Simulation summary

| Formula | Case | Method | Remark | Log10 of the forward rate constant in s⁻¹ (200 °C, per site at unit coverages) | Log10 of the forward rate constant in s⁻¹ (300 °C, per site at unit coverages) | Log10 of the forward rate constant in s⁻¹ (400 °C, per site at unit coverages) | Log10 of the backward rate constant in s⁻¹ (300 °C, per site at unit coverages) |
|---|---|---|---|---|---|---|---|
| reaction Ir(MeCp)(cod)* + O* → Ir(cyclo[CCH2CH2CHCHCH2CH2CH])(MeCp)* + OH* on Ir(211) | cod: 1,5-cyclooctadiene | harmonic transition-state theory on rev-vdW-DF2 | this method missed its lab check on barriers | -2.8 | -0.2 | 1.7 | -11.0 |